Calculated properties

the reaction CH3CN* + O* → CH2CN* + OH* on Cu(111) by harmonic transition-state theory on r2SCAN+rVV10//rev-vdW-DF2 (remark: the same calculation in rev-vdW-DF2 missed its lab check on barriers; a lower minimum lies just before the saddle) → log10 of the forward reaction rate per site in s⁻¹ at unit coverages and 200 °C 10.6, log10 of the forward reaction rate per site in s⁻¹ at unit coverages and 300 °C 10.7, log10 of the forward reaction rate per site in s⁻¹ at unit coverages and 400 °C 10.9
reaction Ta((CH3)3CN)(NH)* → Ta((CH3)3CN)N* + H* on N-terminated ε-TaN(10-11) by harmonic transition-state theory on optB88-vdW//rev-vdW-DF2 (remark: the same calculation in rev-vdW-DF2 missed its lab check on barriers) → log10(k_f/s⁻¹) at 200 °C 3.8, log10(k_f/s⁻¹) at 300 °C 5.3, log10(k_f/s⁻¹) at 400 °C 6.4, log10(k_rev/s⁻¹) at 300 °C, per site at unit coverages -0.9
the reaction Al(CH3)2* + MoOCl3* → Al(CH3)2Cl* + MoOCl2* on Mo(110) by harmonic transition-state theory on rev-vdW-DF2 (remark: this method missed its lab check on barriers; further bonds break past the saddle) → log10 of the forward reaction rate per site in s⁻¹ at unit coverages and 200 °C 10.9, log10 of the forward reaction rate per site in s⁻¹ at unit coverages and 300 °C 11.1, log10 of the forward reaction rate per site in s⁻¹ at unit coverages and 400 °C 11.3, log10(k_rev/s⁻¹) at 300 °C, per site at unit coverages 12.3
reaction MoCl5* + H* → MoCl4* + HCl* on Si-terminated tetragonal MoSi2(112) precovered with 7.3 H per nm², surface cell area 1.24 nm² by harmonic transition-state theory on optB88-vdW//rev-vdW-DF2 (remark: the same calculation in rev-vdW-DF2 missed its lab check on clean surfaces' barriers; the layer rearranges into a higher form than its reference, and a lower one may exist; it may split as it lands; the surface itself rearranges; the barrier may be too low, as DFT didn't follow the whole path; DFT didn't follow the whole path; may be too fast, as any rise to the separated fragments isn't counted) → log10 of the forward reaction rate per site in s⁻¹ at unit coverages and 200 °C -7.3, log10 of the forward reaction rate per site in s⁻¹ at unit coverages and 300 °C -3.7, log10 of the forward reaction rate per site in s⁻¹ at unit coverages and 400 °C -1.2
the reaction RuO(C6H6)* → Ru(C6H6)* + O* on Ru(10-15) by harmonic transition-state theory on RPBE//rev-vdW-DF2 (remark: a bond is so stretched that an adsorbate may be little more than its pieces; the barrier may be too low, as DFT didn't follow the whole path) → log10(k_f/s⁻¹) at 200 °C 10.4, log10(k_f/s⁻¹) at 300 °C 10.9, log10(k_f/s⁻¹) at 400 °C 11.3
the reaction CH3NCH2* + O* → CH3NCH* + OH* on W(110) by harmonic transition-state theory on r2SCAN+rVV10//rev-vdW-DF2 (remark: the same calculation in rev-vdW-DF2 missed its lab check on barriers) → log10 of the forward reaction rate per site in s⁻¹ at unit coverages and 200 °C -3.5, log10 of the forward reaction rate per site in s⁻¹ at unit coverages and 300 °C -0.6, log10 of the forward reaction rate per site in s⁻¹ at unit coverages and 400 °C 1.4, log10(k_rev/s⁻¹) at 300 °C, per site at unit coverages 3.5
surface reaction SiOC(CH₃)(CHC(CH₃)(O))(ads) → acac(ads) + Si(ads) on Ir(111), acac: acetylacetonate by harmonic transition-state theory on RPBE//rev-vdW-DF2 → log10(k_f/s⁻¹) at 200 °C 6.8, log10(k_f/s⁻¹) at 300 °C 7.9, log10(k_f/s⁻¹) at 400 °C 8.6, log10(k_rev/s⁻¹) at 300 °C, per site at unit coverages 9.2
elementary step *NH → *H + *N on the Si/Ti-terminated (0001) surface of Ti₅Si₃ by harmonic transition-state theory on optB88-vdW//rev-vdW-DF2 (remark: the same calculation in rev-vdW-DF2 missed its lab check on barriers; the program warned about an electronic state) → log10(k_f/s⁻¹) at 200 °C 3.4, log10(k_f/s⁻¹) at 300 °C 5.1, log10(k_f/s⁻¹) at 400 °C 6.3, log10(k_rev/s⁻¹) at 300 °C, per site at unit coverages -6.0
the reaction SiF2I* → SiFI* + F* on Si/Ti-terminated C54-TiSi2(131) (axes a < b < c) by harmonic transition-state theory on r2SCAN+rVV10//rev-vdW-DF2 (remark: the same calculation in rev-vdW-DF2 missed its lab check on barriers) → log10(k_f/s⁻¹) at 200 °C 6.9, log10(k_f/s⁻¹) at 300 °C 7.8, log10(k_f/s⁻¹) at 400 °C 8.5, log10(k_rev/s⁻¹) at 300 °C, per site at unit coverages 1.9
SiF₃CH₃(ads) → CH₃(ads) + SiF₃(ads) on Mo₃Si(110) with Si termination by harmonic transition-state theory on r2SCAN+rVV10//rev-vdW-DF2 (remark: the same calculation in rev-vdW-DF2 missed its lab check on barriers; DFT didn't follow the whole path) → log10(k_f/s⁻¹) at 200 °C -0.2, log10(k_f/s⁻¹) at 300 °C 1.7, log10(k_f/s⁻¹) at 400 °C 3.0, log10(k_rev/s⁻¹) at 300 °C, per site at unit coverages 0.2, log10 γ at 300 °C, γ = reaction probability per gas-surface collision -10.8
MoO(NH₂)Cl₂* → MoO(HCl)(NH)Cl* on the Mo/N-terminated β-Mo₂N(001) surface by harmonic transition-state theory on RPBE//rev-vdW-DF2 → log10(k_f/s⁻¹) at 200 °C -10.6, log10(k_f/s⁻¹) at 300 °C -6.3, log10(k_f/s⁻¹) at 400 °C -3.3, log10 k_b(300 °C) in s⁻¹, backward reaction 12.5
H abstraction from adsorbed SiH₃OC(CH₃)(CHC(CH₃)(O)), giving SiH₂OC(CH₃)(CHC(CH₃)(O))* + H*, on Si-terminated CoSi₂(111) by harmonic transition-state theory on optB88-vdW//rev-vdW-DF2 (remark: the same calculation in rev-vdW-DF2 missed its lab check on barriers; a lower, chelated state may have been missed; the saddle is mainly another motion than the bond's breaking) → log10(k_f/s⁻¹) at 200 °C 8.7, log10(k_f/s⁻¹) at 300 °C 9.2, log10(k_f/s⁻¹) at 400 °C 9.6
Ti(NH)Cl₃ + H → Ti(NH)Cl₂ + HCl reaction with all species adsorbed on N/Ti-terminated TiN(100) by harmonic transition-state theory on r2SCAN+rVV10//rev-vdW-DF2 (remark: the same calculation in rev-vdW-DF2 missed its lab check on barriers; only an estimate, as no saddle converged; a reactant or product has no intact minimum) → log10 of the forward reaction rate per site in s⁻¹ at unit coverages and 200 °C -19.4, log10 of the forward reaction rate per site in s⁻¹ at unit coverages and 300 °C -13.5, log10 of the forward reaction rate per site in s⁻¹ at unit coverages and 400 °C -9.3
AlH₃(ads) → AlH₂(ads) + H(ads) on IrAl(110) with mixed Al/Ir termination by harmonic transition-state theory on optB88-vdW//rev-vdW-DF2 (remark: the same calculation in rev-vdW-DF2 missed its lab check on barriers; a bond is so stretched that an adsorbate may be little more than its pieces) → log10(k_f/s⁻¹) at 200 °C 12.1, log10(k_f/s⁻¹) at 300 °C 12.3, log10(k_f/s⁻¹) at 400 °C 12.5, log10(k_rev/s⁻¹) at 300 °C, per site at unit coverages 9.8
the reaction (CH3)3CNH2* → CH3C(CH2)(CH3)NH2* + H* on Rh(111) by harmonic transition-state theory on RPBE//rev-vdW-DF2 → log10(k_f/s⁻¹) at 200 °C 4.0, log10(k_f/s⁻¹) at 300 °C 5.5, log10(k_f/s⁻¹) at 400 °C 6.5, log10(k_rev/s⁻¹) at 300 °C, per site at unit coverages 7.6, log10 γ at 300 °C, γ = reaction probability per gas-surface collision -9.4
formation of Al(N(CH₃)₂)* and I* from Al(N(CH₃)₂)I* on the Al-terminated (110) facet of Al₃Ta by harmonic transition-state theory on r2SCAN+rVV10//rev-vdW-DF2 (remark: the same calculation in rev-vdW-DF2 missed its lab check on barriers) → log10(k_f/s⁻¹) at 200 °C 3.2, log10(k_f/s⁻¹) at 300 °C 4.8, log10(k_f/s⁻¹) at 400 °C 5.9, log10(k_rev/s⁻¹) at 300 °C, per site at unit coverages 11.7